{"compound": "clean W(110)", "system": "MoOCl4 adsorbed on a full inhibitor layer of butylphosphonic acid (bound by BuPO3H2 → PC4H10O3* + ½ H2; 5.4 per nm²), 1.48 nm² slab cell, gas phase at 10 Pa", "method": "transition-state theory on rev-vdW-DF2//r2SCAN+rVV10", "remark": "not checked against measurements; each molecule is taken to wait as the bound ion; the adsorbed precursor is ionized, so this holds only at about one per cell; with estimated vibrations", "common logarithm of the fraction of sites occupied by the intact molecule at equilibrium at 400 °C, disregarding reactions": 0.0}
{"compound": "Cl at the Σ11 (113)[1-10] symmetric tilt grain boundary in bcc Mo", "system": "substituting for Mo 1.8 Å from the boundary plane, one solute atom per 0.99 nm²", "method": "r²SCAN", "remark": "this method missed its lab check; the solute relaxes over 1 Å off that site", "segregation energy from substitutional solution in bulk molybdenum (negative when the solute is bound) [eV]": -2.03}
{"compound": "amorphous indium gallium zinc oxide with an atomic ratio of In:Ga:Zn = 2:1:2", "system": "Ga atom (bonded to 4 O at 1.83 to 1.91 Å), sample 1, generated by quenching, no defect introduced", "method": "HSE06 on r2SCAN geometries", "remark": "such values missed their lab check; a learned potential made the glass; the sign means little, as η is near 1", "⁷¹Ga quadrupole coupling C_Q (eQV_zz/h) [MHz]": -15.3}
{"compound": "N₂H₄ on pristine freestanding graphene", "system": "molecular adsorption, coverage 0.77 nm⁻²", "method": "RPBE-D3//r2SCAN+rVV10", "adsorption energy (negative if bound) [eV]": -0.23}